r2SCAN predicts that Sc10Ge3Si3 (space group P-62m) has an electrical resistivity at 300 K of 92.0 μΩ cm.
r2SCAN+U predicts that Ag2MgMnO4 (space group P2/m, monoclinic) (absolute temperature 600 K) has a κL of 11 W m⁻¹ K⁻¹, a κ_lat without phonon-isotope scattering of 11 W m⁻¹ K⁻¹, a κph with boundary scattering for 100 nm grains of 8.0 W m⁻¹ K⁻¹, a phonon thermal diffusivity Dph of 3.4 mm²/s, an isochoric heat capacity Cv of 3.25 MJ/(m³ K) and a heat-capacity-weighted relative anharmonic linewidth (% of phonon frequency) of 2.1.
r2SCAN gives PtGeSe (space group Pca21, orthorhombic) an average static dielectric constant of 24.4, an average polar phonon energy of 26 meV and an average phonon energy ⟨ħω⟩ of 22 meV.
r2SCAN gives Sc2MgRh4In (space group P4/mmm, tetragonal) a ħω_ph at 50% of cumulative ρ(77 K) of 15 meV.
r2SCAN+U gives LaCrIrO6 (space group P-31c, trigonal) (absolute temperature 600 K) a κL ∥ a (within one 100 nm grain) of 2.2 W m⁻¹ K⁻¹, a b-axis κph within one 100 nm crystallite of 2.2 W m⁻¹ K⁻¹ and a lattice thermal conductivity κL of an individual 100 nm crystallite along the c axis of 1.8 W m⁻¹ K⁻¹.
HSE06 + SOC gives LaPdBi (space group F-43m, cubic) an intrinsic S at T = 300 K (DOS scattering model) of 398 μV/K, an intrinsic S at T = 600 K (DOS scattering model) of 211 μV/K and an intrinsic S at T = 900 K (DOS scattering model) of 147 μV/K.
r2SCAN + SOC predicts that conduction electrons in Ag4(SO4)Te (space group P213, cubic) has a S (300 K, doping 1e+18 cm⁻³) of -356 μV/K, a S (300 K, doping 1e+19 cm⁻³) of -171 μV/K and a S (300 K, doping 1e+20 cm⁻³) of -50 μV/K.
r2SCAN and HSE06 gives Sr2GdCu2GaO7 (space group Ima2, orthorhombic) (remark: signs depend on the cell's orientation) a piezoelectric coefficient e15 of -0.20 C/m2, a piezoelectric coefficient e24 of -0.04 C/m2, a piezoelectric coefficient e31 of -0.29 C/m2, a piezoelectric coefficient e32 of 0.04 C/m2 and a piezoelectric coefficient e33 of 0.64 C/m2.
r2SCAN gives 4H-Ge (space group P63/mmc, hexagonal) a vibrational free energy at 50 K of 35 meV per atom, a vibrational free energy at 100 K of 32 meV per atom, a vibrational free energy at 200 K of 14 meV per atom, a vibrational free energy at 298 K of -13 meV per atom, a vibrational free energy at 600 K of -140 meV per atom and a vibrational free energy at 1000 K of -366 meV per atom.
r2SCAN predicts that Ca3YAs3 (space group P213, cubic) has a vibrational free energy at 50 K of 28 meV per atom, a vibrational free energy at 100 K of 24 meV per atom, a vibrational free energy at 200 K of 4 meV per atom, a vibrational free energy at 298 K of -27 meV per atom, a vibrational free energy at 600 K of -165 meV per atom and a vibrational free energy at 1000 K of -408 meV per atom.
r2SCAN gives Ca5Ge3O11 (space group P-1, triclinic) a max. phonon frequency of 848 cm-1, a frequency of the uppermost LO branch as q → 0 of 848 cm-1, a centroid of the phonon DOS of 355 cm-1, a first-moment Debye temperature of 681 K, a largest phonon band gap of 146 cm-1 and a zero-point energy of 66.1 meV per atom.
r2SCAN predicts that ScPtIn (space group P-62m, hexagonal) has a linear strain along a (%) per 1% increase in volume of 0.17 and a percent expansion of the c axis for 1% volume expansion of 0.65.
r2SCAN predicts that Zn2VN3 (space group Cmc21, orthorhombic) has a root-mean-square displacement of nitrogen atoms along a at 298 K of 0.073 Å, a u_rms(N) along b at 298 K of 0.073 Å and an rms vibrational amplitude of nitrogen in the c direction at 298 K of 0.076 Å.
r2SCAN+rVV10 predicts that AlSe (space group P-6m2, hexagonal) (absolute temperature 600 K) has a κL ∥ a (within one 100 nm grain) of 9.8 W m⁻¹ K⁻¹, a b-axis κph within one 100 nm crystallite of 9.8 W m⁻¹ K⁻¹ and a lattice thermal conductivity κL of an individual 100 nm crystallite along the c axis of 0.56 W m⁻¹ K⁻¹.
r2SCAN gives US2O9 (space group P-1) (remark: without LO-TO splitting) a top zone-centre optical mode of 1375 cm-1.
HSE06 + SOC predicts that p-type transport in rhombohedral CsGeBr3 (space group R3m, rhombohedral) has a S (300 K, doping 1e+18 cm⁻³) of 248 μV/K, a S (300 K, doping 1e+19 cm⁻³) of 91 μV/K and a S (300 K, doping 1e+20 cm⁻³) of 27 μV/K.
r2SCAN+rVV10 and r2SCAN predicts that GaAlTe3 (space group Cc, monoclinic) (remark: signs depend on the cell's orientation) has a piezoelectric coefficient d11 of 2.4 pC/N, a piezoelectric coefficient d12 of -2.4 pC/N, a piezoelectric coefficient d13 of 0.2 pC/N, a piezoelectric coefficient d15 of 1.4 pC/N, a piezoelectric coefficient d24 of -5.7 pC/N and a piezoelectric coefficient d26 of -3.3 pC/N.
r2SCAN + SOC gives p-type transport in Pd3Bi2S2 (space group C2/m, monoclinic) (remark: The undoped crystal's own electrons and holes change the coefficient by 10 μV/K or more up to 10²¹ per cm³ at 300 K, up to 10²¹ at 600 K and up to 10²¹ at 900 K, and the second set's often at heavier doping and lower temperature too. Those values, of which some even have their sign reversed, hang on the overlap, and on giving electrons and holes the same relaxation time. r2SCAN can close a real gap. HSE06 gives these bands no gap) a S (300 K, doping 1e+18 cm⁻³) of -6 μV/K, a S (300 K, doping 1e+19 cm⁻³) of -6 μV/K, a S (300 K, doping 1e+20 cm⁻³) of -7 μV/K and a S (300 K, doping 1e+21 cm⁻³) of -11 μV/K.
r2SCAN predicts that Mg2V2O7 (space group P-1) (remark: without LO-TO splitting) has a top zone-centre optical mode of 1039 cm-1.
r2SCAN gives ScNi4As2 (space group P42/mnm, tetragonal) a vibrational free energy at 50 K of 35 meV per atom, a vibrational free energy at 100 K of 32 meV per atom, a vibrational free energy at 200 K of 16 meV per atom, a vibrational free energy at 298 K of -10 meV per atom, a vibrational free energy at 600 K of -134 meV per atom and a vibrational free energy at 1000 K of -356 meV per atom.
r2SCAN gives Pd7Se2 (space group P21/c, monoclinic) (absolute temperature 300 K) (remark: metallic, and in good metals electrons carry most of the heat; the lattice part leaves out scattering by electrons, so may be too high) an electronic thermal conductivity at 300 K from the Wiedemann–Franz law (PBEsol) of 8.8 W m⁻¹ K⁻¹, a κL of 0.80 W m⁻¹ K⁻¹, a κ_lat without phonon-isotope scattering of 0.80 W m⁻¹ K⁻¹, a κph with boundary scattering for 100 nm grains of 0.76 W m⁻¹ K⁻¹, a phonon thermal diffusivity Dph of 0.32 mm²/s, an isochoric heat capacity Cv of 2.53 MJ/(m³ K) and a heat-capacity-weighted relative anharmonic linewidth (% of phonon frequency) of 7.8.
HSE06 + SOC predicts that holes in Bi6WO12 (space group R-3) has a peak relaxation-time-normalized power factor at 300 K of 9.0 ×10¹⁰ W/(m K² s), a peak relaxation-time-normalized power factor at 600 K of 22 ×10¹⁰ W/(m K² s) and a peak relaxation-time-normalized power factor at 900 K of 29 ×10¹⁰ W/(m K² s).
r2SCAN+rVV10 predicts that CaAl2Te4 (space group P4/nbm, tetragonal) has a 1D u_rms(Ca) at 298 K of 0.148 Å, a 1D u_rms(Al) at 298 K of 0.112 Å and a 1D u_rms(Te) at 298 K of 0.114 Å.
HSE06 gives Ag2CdO4 (space group I41/a, tetragonal) an ε_inf of 7.56, a refractive index (RI) of 2.75, an optical birefringence of 0.502, a normal-incidence reflectivity from ε∞ of 0.218 and an electronic polarizability of 14.2 Å³ per formula unit.